## reaction Al(CH3)2* + RuF5* → Al(CH3)2F* + RuF4* on RuAl(110)
non-spin-polarized r2SCAN+rVV10//rev-vdW-DF2 in VASP results
remark: the same calculation in rev-vdW-DF2 missed its lab check; these minima needn't be the lowest
forward activation energy from the local minimum immediately preceding the transition state: 0.287 eV
barrier of the reverse reaction from the nearest minimum on the product side of the transition state: 1.311 eV